Ca3Zn8Ga3 (space group Immm, orthorhombic) | DFT (r2SCAN) | states at the Fermi level 0.34 per eV per atom
Rb2PaU3O12 (space group R-3m) | DFT (r2SCAN) | states at the Fermi level 0.59 per eV per atom
In4Sn5 (space group C2/m) | DFT (r2SCAN) | states at the Fermi level 0.41 per eV per atom
YSc2Pt2In3 (space group Amm2, orthorhombic) | DFT (r2SCAN) | states at the Fermi level 0.56 per eV per atom
Sr2Pt4Sn3Sb (space group P-4m2, tetragonal) | DFT (r2SCAN) | states at the Fermi level 0.44 per eV per atom
Mn2GeS4 (space group Fd-3m, cubic) | DFT (r2SCAN) | states at the Fermi level 0.062 per eV per atom
Sr2Mg (space group P4/mmm, tetragonal) | DFT (r2SCAN) | states at the Fermi level 1.00 per eV per atom
CaCuAu3 (space group I4mm, tetragonal) | DFT (r2SCAN) | states at the Fermi level 0.40 per eV per atom